First-principles data

## LaBa₂SbO₆ in No. 201
DFT-r2SCAN results
electron effective mass mn* (density of states): 0.64 m0
effective density of states in the conduction band at 300 K: 1.3e+19 per cm³
energy separation between the two lowest conduction bands: 0.04 eV
effective hole mass: 2.8 m0
DOS effective mass m*_DOS (holes): 6.8 m0
effective density of states in the valence band at 300 K: 4.4e+20 per cm³

## YKSiSe₄ in No. 4
r²SCAN+rVV10 results
electron effective mass mn* (density of states): 2.2 m0
effective density of states in the conduction band at 300 K: 8.2e+19 per cm³
energy separation between the two lowest conduction bands: 0.33 eV
effective hole mass: 1.1 m0
DOS effective mass m*_DOS (holes): 2.7 m0
effective density of states in the valence band at 300 K: 1.1e+20 per cm³

## Mn₂K₃GeCl₉ in No. 164
r²SCAN+U+rVV10 results
electron effective mass mn* (density of states): 0.64 m0
effective density of states in the conduction band at 300 K: 1.3e+19 per cm³
separation between the lowest conduction band and the next one of the same spin: 0.53 eV
effective hole mass: 1.3 m0
DOS effective mass m*_DOS (holes): 2.1 m0
effective density of states in the valence band at 300 K: 7.5e+19 per cm³

## V₂Ho₅O₁₂ in No. 2
r²SCAN+U results
electron effective mass mn* (density of states): 25 m0
effective density of states in the conduction band at 300 K: 3.2e+21 per cm³
separation between the lowest conduction band and the next one of the same spin: 0.30 eV
effective hole mass: 8.8 m0
DOS effective mass m*_DOS (holes): 11 m0
effective density of states in the valence band at 300 K: 9.7e+20 per cm³

## MoCdNa₂F₈ in No. 12
r²SCAN+U results
electron effective mass mn* (density of states): 22 m0
effective density of states in the conduction band at 300 K: 2.6e+21 per cm³
separation between the lowest conduction band and the next one of the same spin: 1.91 eV
energy of the opposite-spin conduction band minimum above the CBM: 1.09 eV
effective hole mass: 44 m0
DOS effective mass m*_DOS (holes): 13 m0

## CrZnMg₁₄O₁₆ in No. 47
r²SCAN+U results
electron effective mass mn* (density of states): 1.2 m0
effective density of states in the conduction band at 300 K: 3.4e+19 per cm³
separation between the lowest conduction band and the next one of the same spin: 0.57 eV
energy of the opposite-spin conduction band minimum above the CBM: 0.53 eV
effective hole mass: 2.2 m0
DOS effective mass m*_DOS (holes): 1.9 m0

## SrAg₂TlCl₈ in No. 10
r²SCAN+rVV10 results
electron effective mass mn* (density of states): 7.9 m0
effective density of states in the conduction band at 300 K: 5.5e+20 per cm³
separation between the lowest conduction band and the next one of the same spin: 1.05 eV
effective hole mass: 3.7 m0
DOS effective mass m*_DOS (holes): 8.2 m0
effective density of states in the valence band at 300 K: 5.9e+20 per cm³

## bastnäsite-(Ce) (CeCO₃F)
r²SCAN+U results
electron effective mass mn* (density of states): 32 m0
effective density of states in the conduction band at 300 K: 4.6e+21 per cm³
separation between the lowest conduction band and the next one of the same spin: 0.00 eV
energy of the opposite-spin conduction band minimum above the CBM: 0.83 eV
DOS effective mass m*_DOS (holes): 21 m0
effective density of states in the valence band at 300 K: 2.4e+21 per cm³